DFT results

triclinic magnesium pyrovanadate (Mg2V2O7) in P-1, under uniaxial strain of +0.8% in the [100] direction by r²SCAN => min. optical phonon freq. at Γ (imag. as negative) 67.56 cm-1, relative permittivity ε_r (electronic contribution, averaged over directions) 3.769, mean long-wavelength refractive index 1.941
Cu2CaSnSSe3 in Cm by r2SCAN+rVV10 => V/N 24 Å³ per atom
rhombohedral Cd3S2Te in R3m by r²SCAN => min. optical phonon freq. at Γ (imag. as negative) 28.49 cm-1, average lattice thermal conductivity at 300 K 4.585 W/m·K, in-plane (⊥ c) lattice thermal conductivity at 300 K 5.146 W/m·K, lattice thermal conductivity in the c direction at 300 K 3.463 W/m·K, κ_l,avg (300 K, no isotope scattering) 4.675 W/m·K
orthorhombic Al4CoCuIr2 in C222 by HSE (remark: without LO-TO splitting) => top zone-centre optical mode 497 cm-1
Ga3BP3Sb in Amm2 by HSE => calculated minimum vertical band gap 1.569 eV
tetragonal Sc7Sn4Zr in I-42m by r²SCAN => V/N 24 Å³ per atom
tetragonal AsCuIn2Te2 in I-4m2 by GGA-PBEsol => formation energy from the elements -0.2 eV/atom
rhombohedral As2Mg2O8Sr in R-3 by r²SCAN => cell parameter a 4.986 Å, cell parameter along the c axis 21.95 Å, mass density 4.365 g/cm^3, average distance from each atom to its closest neighbor 1.835 Å, mean interatomic distance between magnesium and its 6 nearest neighbouring atoms 2.066 Å
cubic copper monoxide (CuO) in F-43m, under uniaxial strain of -2.4% in the [110] direction by HSE (remark: doubtful: the cells may differ in a second way, such as a distortion that only some of them made, so their differences needn't come from the stated change) => mean density of states in a window of roughly ±0.2 eV centred on E_F 0.760 states/eV per atom, E_strain 0.102 meV/atom, σ (uniaxial, tension positive) 1.188 GPa
rhombohedral C2MoTi in R3m by HSE03 (remark: without LO-TO splitting) => top zone-centre optical mode 762 cm-1
trigonal Al3AsN2 in P3m1 by vdW-DF3-opt2 => mean density of states in a window of roughly ±0.4 eV centred on E_F 0.142 states/eV per atom
tetragonal Cd2Ni3W in P4/mmm by HSE => calculated bandgap 0.0 eV